DFT results

formula; symmetry; case; functional; remark; result; measured
alpha-quartz SiO2; P3_121, trigonal; +1% [0001] uniaxial strain; GLLB-SC; -; calculated band gap 9.8 eV; unstrained SiO2 (α-quartz, P3121): band gap 8.9 eV
TaTi4C5; I4/mmm; +1.6% biaxial strain in the (100) plane; r²SCAN; -; density of states within about 0.2 eV of the Fermi level 0.200 states/eV per atom; -
B6O; R-3m, rhombohedral; -1.6% [1-100] uniaxial strain; PBEsol; -; electron effective mass 0.33 m_e; -
HoB2; P6/mmm, hexagonal; (0001) plane strained biaxially by +2%; WC; doubtful; "density of states within about 0.2 eV of the Fermi level 4.808 states/eV per atom; spin polarisation near the Fermi level -93.01 %"; -